Simulation summary

[r2SCAN meta-GGA] Ga3BP3As in Amm2: wavenumber of the lowest-lying optical phonon at the Brillouin zone centre (negative if imaginary) = 85.55 cm^-1
[DFT (PBEsol)] BaCa2As2 in P-3m1: wavenumber of the lowest-lying optical phonon at the Brillouin zone centre (negative if imaginary) = 76.25 cm^-1, mean high-frequency relative permittivity = 7.576, orientationally averaged refractive index in the long-wavelength limit = 2.752
[DFT (PBEsol)] KNaHgF6 in P312 (remark: doubtful: differences from other cells or methods may come from unequal k-meshes, smearings or other settings): wavenumber of the lowest-lying optical phonon at the Brillouin zone centre (negative if imaginary) = 51.29 cm^-1
[HSE06 hybrid DFT] Na3BiS4 in I-42m: wavenumber of the lowest-lying optical phonon at the Brillouin zone centre (negative if imaginary) = 66.92 cm^-1
[HSE06 hybrid DFT] Ga in R-3m, pressure: 1 GPa: wavenumber of the lowest-lying optical phonon at the Brillouin zone centre (negative if imaginary) = 35.58 cm^-1
[DFT-LDA] IrCo2Si3 in P4/mmm: wavenumber of the lowest-lying optical phonon at the Brillouin zone centre (negative if imaginary) = 84.94 cm^-1
[r2SCAN meta-GGA] chalcopyrite CdSnAs2, (110) biaxial strain, ε = -0.8%: wavenumber of the lowest-lying optical phonon at the Brillouin zone centre (negative if imaginary) = 43.28 cm^-1
[r2SCAN meta-GGA] CsCdInBr2Cl4 in C2, cell parameters taken from CsZnInBr2Cl4: wavenumber of the lowest-lying optical phonon at the Brillouin zone centre (negative if imaginary) = 36.22 cm^-1, mean high-frequency relative permittivity = 2.824, orientationally averaged refractive index in the long-wavelength limit = 1.681
[DFT (PBEsol)] Ir2PtNi in I-4m2, cell parameters taken from Ir2CoNi: wavenumber of the lowest-lying optical phonon at the Brillouin zone centre (negative if imaginary) = 166.3 cm^-1
[DFT (PBEsol)] ZrV2N in P4/nmm: wavenumber of the lowest-lying optical phonon at the Brillouin zone centre (negative if imaginary) = 99.98 cm^-1
[HSE06 hybrid DFT] wurtzite CdTe in P63mc, +0.5% uniaxial strain parallel to [0001]: wavenumber of the lowest-lying optical phonon at the Brillouin zone centre (negative if imaginary) = 30.68 cm^-1
[DFT-LDA] Sn3GeSi in R3m: wavenumber of the lowest-lying optical phonon at the Brillouin zone centre (negative if imaginary) = 28.90 cm^-1
[DFT (PBEsol)] moganite (SiO2), (010) biaxial strain, ε = +0.5%: wavenumber of the lowest-lying optical phonon at the Brillouin zone centre (negative if imaginary) = 55.34 cm^-1, mean high-frequency relative permittivity = 2.449, orientationally averaged refractive index in the long-wavelength limit = 1.565 [experiment: unstrained SiO2 (amorphous): electronic permittivity 2.15 (high-frequency dielectric constant); unstrained SiO2 (quartz, P3121): refractive index 1.5442 (at 589 nm, 293 K)]
[r2SCAN meta-GGA] Ir2Ga3 in P-3m1: wavenumber of the lowest-lying optical phonon at the Brillouin zone centre (negative if imaginary) = 110.2 cm^-1
[PET-OMAD-S (machine-learned potential)] Ga2AlP2N in I-4m2: wavenumber of the lowest-lying optical phonon at the Brillouin zone centre (negative if imaginary) = 107.9 cm^-1
[PET-OMat-S (machine-learned potential)] Ba2TlTaO6 in Fm-3m, +1.6% [001] uniaxial strain, lateral dimensions fixed: wavenumber of the lowest-lying optical phonon at the Brillouin zone centre (negative if imaginary) = -96.10 cm^-1